| Formula | Symmetry | Case | Theory | Remark | Result |
|---|---|---|---|---|---|
| tetragonal HfSiC2 | P-4m2 | substitutional antimony on the silicon site, 1 in 8 | DFT (PBEsol) | - | calculated energy gap between occupied and unoccupied states 0.000 eV |
| Sr3V2O8 | R-3m | Hf substituting for V, 1 in 4 | hybrid DFT (HSE06) | doubtful: it includes the strain energy of another functional's geometry | ΔE_sub 3.0 eV |
| rhombohedral Cr3PdN | R-3m | substitutional copper on the palladium site, 1 in 7 | DFT (PBEsol) | doubtful | ΔE_sub 0.6 eV |
| Hf2NbSnS8 | P2/m | - | HSE06+D3(BJ) | - | calculated VBM–CBM gap 0.0 eV |
| ZrS2I2 | - | sheet | hybrid DFT (HSE06) | - | EA 4.3 eV |
| CoPSe | P21/c | (100) surface, 11.1 Å film | DFT (PBEsol) | - | E_vac − E_VBM 4.9 eV |
| YAlGeO5 | Pbam | Bi substituting for Ge, 1 in 4 | BEEF-vdW | doubtful | cell spin magnetic moment 0.499 μB; highest spin magnetic moment among all atomic sites 0.095 μB |
| tetragonal TaMo6(100) slab | I4/mmm | 6.3 Å film | DFT (PBEsol) | doubtful: the cells may differ in a second way, such as a distortion that only some of them made, so their differences needn't come from the stated change | density of electronic states g(E) within roughly 0.2 eV on either side of the Fermi level 1.043 states/eV per atom |
| Ga6Ge5 | R-3c | neutral Ge vacancy (6-fold site), 44-atom cell | GAM | - | calculated energy gap between occupied and unoccupied states 0.000 eV |
| Cs2NbClI5 | I4mm | Te substituting for Cl, 1 in 4 | SCAN+rVV10 | doubtful: it includes the strain energy of another functional's geometry | ΔE_sub 1.7 eV |
| tetragonal Ta5Ru | P4/mmm | - | r2SCAN+SOC | - | calculated VBM–CBM gap 0.0 eV |
| orthorhombic InB4P5 | Imm2 | substitutional silicon on the indium site, 1 in 5 | r2SCAN+SOC | doubtful: it includes the strain energy of another functional's geometry | ΔE_sub -0.3 eV |